First-principles data

PBEsol on HSE06 geometries run on rutile SnO2 in P42/mnm, In on Sn's site, charge 0, spin 1/2, about Cs symmetry, nucleus: Sn with 6 O at 2.06 to 2.08 Å, 4.78 Å from the atom with the most spin, mean of 2 alike (remark: the isotropic part lacks core polarization) finished: isotropic ¹¹⁹Sn hyperfine coupling constant A_iso = 24.9 MHz, anisotropic ¹¹⁹Sn hyperfine coupling constant b (A∥ = a + 2b) = -0.17 MHz